DFT results

We ran r2SCAN on an In atom (with a share of the trapped electrons; neighbours O at 2.13 and 2.42 Å; nearest metal Zn at 3.34 Å; 2.55 Å from the defect) at interstitial H (charge -1; as a hydroxyl; nearest metals Zn at 2.4 Å, In at 2.6 Å, In at 2.6 Å, In at 2.9 Å and Zn at 3.2 Å) in low-density amorphous structure of InGaZnO4 at 4.75 grams per cubic centimetre (remark: not checked against measurements; a learned potential made the glass; it may ionize in a larger cell; metals trap two of the electrons, and in HSE06 such forms are almost never as stable as charge +1; without the cell's charged background, about 0.2 eV higher per unit of positive charge; with the core hole its sign may differ) and found that its initial-state ΔBE(In 1s) vs. the In mean in the defect-free film is -0.28 eV and its initial-state In 1s core-level shift (CLS) from the same atom's binding energy in the pristine structure is -0.14 eV.